* clean (10-10)-oriented GaN surface, surface Ga atom (bonded to 3 N, and to O of the adsorbate; level with the adsorbate-free surface's top heavy atom) beside intact adsorbed N2O, θ = 1.01 nm⁻²: r2SCAN on r2SCAN+rVV10 geometries atoms-in-molecules (AIM) charge on Ga in the ground state 1.67 e, atoms-in-molecules (AIM) charge on Ga with the core vacancy present and its charge counted 1.97 e
* β-Ga2O3 (C2/m), C_O-Sn_Ga complex, charge +1, on the O site with 3 Ga at 1.84 to 1.94 Å and the Ga site with 6 O at 1.94 to 2.07 Å, atom: Ga with 3 O at 1.85 to 1.89 Å and 1 C at 1.94 Å, 1.9 Å from the defect: DFT (r2SCAN) QTAIM atomic charge of Ga in the ground state 1.73 e, Bader charge difference Δq of Ga (defective minus pristine crystal) -0.18 e